Within RPA@r2SCAN, TiAu4 in I4/m is found to have a ΔH_f of -0.29 eV/atom.
A 2D sheet of BiOF was studied in r2SCAN, where its ΔH_f equals -1.91 eV/atom.
Within r2SCAN, rhombohedral Ta₂Cu₂C in #166 is found to have a ΔH_f of -0.17 eV/atom.
Within PBEsol, tetragonal CrFe₅Al₂ in #139 is found to have a ΔH_f of -0.19 eV/atom.
Within r2SCAN, MgBe7S5Se3 in P3m1 is found to have a ΔH_f of -1.12 eV/atom.
Within LDA, MgCdSe2 in I-42d (remark: doubtful: it includes the strain energy of another functional's geometry) is found to have a ΔH_f of -0.88 eV/atom.
Within r2SCAN, tetragonal ZrMn₃Pd₁₂ in #123 is found to have a ΔH_f of -0.50 eV/atom.
rhombohedral Pb₄CdS₄Se in #160 was studied in r2SCAN, where its ΔH_f equals -0.67 eV/atom.
Within LDA, Hf2Ni6B in Fm-3m (remark: doubtful: it includes the strain energy of another functional's geometry) is found to have a ΔH_f of -0.47 eV/atom.
InAl7As7P in Cm was studied in mBEEF (remark: doubtful: it includes the strain energy of another functional's geometry), where its ΔH_f equals -0.62 eV/atom.
Rh2Ni3 in I4/mmm was studied in revTPSS (remark: doubtful), where its ΔH_f equals 0.07 eV/atom.
C7H8N4Se in P21 was studied in r2SCAN+D3(BJ), where its ΔH_f equals -0.03 eV/atom.
Within SevenNet-l3i5 (machine-learned potential), FeCo7 in P-6m2 is found to have a ΔH_f of -0.02 eV/atom.
hexagonal BaSn in #194 was studied in MACE-MPA-0 (machine-learned potential), where its ΔH_f equals -0.52 eV/atom.
tetragonal MnPd₂Pt₉ in #123 was studied in HSE06 (remark: doubtful), where its ΔH_f equals -0.25 eV/atom.
Within PBEsol, cubic V₆RhPd in #200 is found to have a ΔH_f of -0.25 eV/atom.